First-principles data

At the TM level, Rh3Mn2P in P-3m1 shows a formation energy from the elements of -0.35 eV atom⁻¹. At the DFT (PBEsol) level, FePt6Ni in P4/mmm (+1.5% biaxial strain in the (001) plane) shows an εzz (z normal to the (001) plane) of -1.842 %. At the MACE-MPA-0+D3(BJ) (machine-learned potential) level, Si6H12N3OP in R3m (remark: doubtful: it relaxed to a cell whose proportions differ from the given one's by over 8%) shows a minimum optical phonon frequency ω_min at the Γ point (imaginary modes negative) of 67.22 cm⁻¹. At the GW (G0W0@HSE06) level, Al3InP4 in Amm2 (using the GaAl3P4 cell parameters) shows a theoretical electronic band gap of 2.22 eV. At the hybrid DFT (HSE06) level, GaIr7 in Fm-3m shows a mean atomic volume of 14.0 A^3/atom. At the DFT (PBEsol) level, Sc2PtGa in P4/mmm (remark: doubtful: differences from other cells or methods may come from unequal k-meshes, smearings or other settings) shows an elastic stiffness constant C44 of 66.74 GPa. According to DFT (r2SCAN), NiAs-type MgS in P63/mmc has a formation energy from the elements of -1.66 eV atom⁻¹. Experimentally, MgS (Fm-3m) has a formation enthalpy of -351.6 kJ/mol (298 K). At the RS-DDH level, C23H12F3NO6S4 in P-1 (pressurized to 2 GPa) shows a theoretical minimum direct band gap of 2.211 eV. At the DFT (r2SCAN) level, NiNa4O4 in C2/m shows a mass density of 3.097 g/cc, an average nearest-neighbor distance of 2.029 Å, a length of lattice vector a of 7.582 Å, a b-axis length of 5.698 Å, a length of lattice vector c of 5.449 Å and a conventional unit-cell parameter β of 102.1 degrees. According to HSE12s, WV2ZrN2 in Pmma has a density of electronic states g(E) within roughly 0.4 eV on either side of the Fermi level of 0.368 states/eV per atom. According to DFT (r2SCAN), Ni2PtMnW2 in P4mm (remark: not the ground state) has a polycrystalline transverse sound velocity of 2.450 km s⁻¹ and a Debye temperature (elastic) of 342.5 K. At the DFT (PBEsol) level, RuCa2LiO6 in I4/m (+1.6% uniaxial strain parallel to [110]) shows a mean atomic volume of 10.9 A^3/atom. At the rVV10 level, Al3Ag4La2Si in P-4m2 (remark: doubtful) shows a density of electronic states g(E) within roughly 0.2 eV on either side of the Fermi level of 0.627 states/eV per atom. At the hybrid DFT (HSE06) level, Al9NiRu2Ti4 in P4mm (+1% uniaxial strain parallel to [001]) shows a theoretical electronic band gap of 0.00 eV. According to DFT (PBEsol), InLi2CuF6 in R3 has a mean atomic volume of 11.3 A^3/atom. At the DFT (PBEsol) level, Ru2CoSn in F-43m (on the lattice of Fe2CoSn) (remark: doubtful) shows a DOS spin polarization near EF of -22.40 %. At the DFT (LDA) level, PtSn2HfS8 in P3m1 shows a mean atomic volume of 20.6 A^3/atom. According to PET-OMat-S (machine-learned potential), MoNbSiC3 in P3m1 (36% unlike-species pairs, P3m1 ordering) has a formation energy from the elements of 0.23 eV atom⁻¹. At the HLE17 level, CSe in Pnma (pressurized to 0.5 GPa) shows a theoretical minimum direct band gap of 3.256 eV. At the DFT (r2SCAN) level, GaRhSc in Pnma (remark: doubtful: it includes the strain energy of another functional's geometry) shows a formation energy from the elements of -0.93 eV atom⁻¹. At the rVV10 level, Pt2TaSe3Te3 in Cm shows a formation energy from the elements of -0.30 eV atom⁻¹. According to LDA+SOC, InCoMn2N in P4/mmm ((001) plane strained biaxially by -2%) has a net magnetization of 0.53 μB/atom. At the DFT (r2SCAN) level, Y4SnPTe2 in Imma shows a mean atomic volume of 28.2 A^3/atom. According to vdW-DF-C09, SnAgSb in P3m1 (remark: doubtful: it relaxed to a cell whose proportions differ from the given one's by over 8%) has a mean atomic volume of 25.0 A^3/atom. At the vdW-DF-C09 level, AlAuO2 in Pna21 (using the AgAlO2 cell parameters) shows a conduction-band effective mass of 0.72 m_0. At the PET-OMat-S (machine-learned potential) level, Ga2Au2Pd3 in C2/m shows an incompressibility of 106 GPa. At the hybrid DFT (HSE06) level, Li3PSSe3 in Cm shows a mean atomic volume of 22.0 A^3/atom. According to DFT (r2SCAN), Sc2Rb2Sb2S in I4/mmm (using the Rb2Sc2Bi2S cell parameters) has a density of electronic states g(E) within roughly 0.2 eV on either side of the Fermi level of 0.205 states/eV per atom. At the SG4 level, Zr2GeAs3 in P-4m2 shows a density of electronic states g(E) within roughly 0.2 eV on either side of the Fermi level of 0.321 states/eV per atom. According to HSE12s, CdSr2GeN in P21/m (using the Sr2ZnGeN cell parameters) has a density of electronic states g(E) within roughly 0.2 eV on either side of the Fermi level of 0.330 states/eV per atom. At the PET-MAD-S 1.6 (machine-learned potential) level, NbTaPb4Li6N8 in C2 shows a mean atomic volume of 15.3 A^3/atom. At the DFT (r2SCAN) level, BiSc5Se4 in Immm ((001) plane strained biaxially by -1%) shows a maximum distance from Bi to its first-shell neighbors of 2.936 Å and an εzz (z normal to the (001) plane) of 0.768 %.